{"formula": "La5InAl4", "sg": "P4/mmm, #123", "xc": "DFT-r2SCAN", "R at λ = 450 nm [%]": 69, "R at λ = 550 nm [%]": 57, "R at λ = 633 nm [%]": 58, "R at λ = 650 nm [%]": 60}
{"formula": "NbWMo2", "sg": "P4/mmm", "xc": "DFT-r2SCAN", "R at λ = 450 nm [%]": 58, "R at λ = 550 nm [%]": 54, "R at λ = 633 nm [%]": 58, "R at λ = 650 nm [%]": 60}
{"formula": "SrPdPt2Ga2", "sg": "P-3m1, #164", "xc": "DFT-r2SCAN", "R at λ = 450 nm [%]": 56, "R at λ = 550 nm [%]": 55, "R at λ = 633 nm [%]": 54, "R at λ = 650 nm [%]": 57}
{"formula": "Ni2CuZn5", "sg": "I4/mmm, #139", "xc": "DFT-r2SCAN", "R at λ = 450 nm [%]": 54, "R at λ = 550 nm [%]": 43, "R at λ = 633 nm [%]": 40, "R at λ = 650 nm [%]": 44}